Simulation summary

r²SCAN+rVV10 run on trigonal Eu4 I3 P2 (P-3m1) finished: sizes of spin moments (with spin-orbit coupling, Eu) = 6.65 μB, net spin moment (with spin-orbit coupling) = 26.92 μB per formula unit
r2SCAN run on orthorhombic Ga4 La2 Pt5 (Fmmm) finished: absorption of a small sphere in water (400 to 700 nm) = 20 μm²/μm³, absorption of a small sphere in water (700 to 1350 nm) = 5.8 μm²/μm³
r2SCAN run on YRh2GaGe (I4mm) finished: electrons per atom (filled shells, Ga 4p) = 2.3, band centre from the Fermi level (filled shells, Ga 4p) = -3.17 eV, electrons per atom (filled shells, Ge 4s) = 1.3, band centre from the Fermi level (filled shells, Ge 4s) = -9.59 eV, electrons per atom (filled shells, Ge 4p) = 2.8, band centre from the Fermi level (filled shells, Ge 4p) = -3.72 eV
r2SCAN run on orthorhombic Al1 Ca1 Cu2 Ga1 (Imm2) finished: nearest neighbours (Cu–Al) = 2.44 Å, nearest neighbours (Cu–Ga) = 2.44 Å, nearest neighbours (Ca–Cu) = 3.05 Å